Simulation summary

formula & space group & case & functional & remark & result \\
\hline
rutile TiO$_{2}$ & - & Ag replacing Ti, charge -2, spin 1/2, about C2h symmetry, nucleus: Ti with 6 O at 1.81 to 2.03 Å, 2.95 Å from the atom with the most spin, mean of 2 alike & HSE06 hybrid DFT & not checked against measurements & quadrupole coupling eQVzz/h of ⁴⁷Ti 29.8 MHz; field-gradient asymmetry η 0.75 \\
hexagonal La$_{2}$O$_{3}$ & P$\bar{3}$m1 & Ti replacing La, charge 0, spin 1/2, about Cs symmetry, nucleus: O with 1 Ti at 1.98 Å and 3 La at 2.36 to 2.37 Å, 1.98 Å from the atom with the most spin & HSE06 hybrid DFT & the sign means little, as η is near 1 & quadrupole coupling eQVzz/h of ¹⁷O -1.55 MHz; field-gradient asymmetry η 0.95 \\